Calculated properties

| formula | space group | case | theory | E_vac − E_VBM [eV] |
|---|---|---|---|---|
| tetragonal AgInSe₂(1 1 0) slab | - | 8.8 Å thick film | HSEsol | 6.30 |
| alpha-MgH₂(1 0 0) slab | P4₂/mnm, #136 | 11.2 Å thick film | DFT-HSE06 | 6.78 |